Simulation summary

Within PET-MAD-S 1.6 (machine-learned potential), Hf3ZrIn4N8 in I4mm is found to have a formation energy from the elements of -0.87 eV atom⁻¹.

A neutral S interstitial in Ti3InS6 in P-3m1 (30-atom cell) was studied in vdW-DF-C09 (remark: doubtful: the cells may differ in a second way, such as a distortion that only some of them made, so their differences needn't come from the stated change), where its mean density of states in a window of roughly ±0.4 eV centred on EF equals 0.363 states/eV per atom.

Within HSE, ReSeTe(001) surface in F-43m (15.3 Å film) is found to have a calculated band-gap energy of 0.00 eV.

AgCu(001) surface in P2_1/m (6.0 Å film) was studied in GAM (remark: doubtful: it includes the strain energy of another functional's geometry), where its E_surf equals 0.97 J m-2.

Within r²SCAN, the (100) surface of Ru2Rh3Pt4 in C2/m (16.4 Å film) is found to have a workfunction of 5.03 eV.

Within HSE, a neutral arsenic antisite on the aluminum site (As_Al) (site 2 of 5) in Ga2Al5P5As2 in Cm (28-atom cell, from the pure elements) (remark: doubtful: it includes the strain energy of another functional's geometry) is found to have a ΔEf of 3.23 eV.

Within HSE12, KSmPdO3(100) surface in C2/m (6.3 Å film) is found to have a magnetic moment of 0.83 μ_B/atom.

In4GaP4As(010) surface in Imm2 (8.2 Å film) was studied in HISS, where its calculated min. direct gap equals 2.123 eV.